DFT results

Formula & Symmetry & Theory & Remark & S (undoped, 600 K) [μV K⁻¹] & S (undoped, 900 K) [μV K⁻¹] \\
\hline
MoSeS & P-6m2 & r2SCAN + spin-orbit coupling & The undoped crystal's own electrons and holes change the coefficient by 10 μV/K or more up to 10¹⁸ per cm³ at 600 K and up to 10¹⁹ at 900 K, and the second set's often at heavier doping and lower temperature too. Those values hang on the gap, and on giving electrons and holes the same relaxation time. r2SCAN usually makes a gap too narrow. HSE06 gives these bands a gap of 0.97 eV & -98 & -66 \\